Computed values

When orthorhombic O$_{4}$WYb (Pbcn) is calculated with r2SCAN, the area-weighted mean surface energy from the Wulff construction is 0.74 J m⁻², the ECS flatness is 1.01, the elongation of the equilibrium crystal habit is 1.01, the equilibrium morphology sphericity is 0.89 and the energy of formation for a particle 5 nanometres in size is -2.778 eV/atom.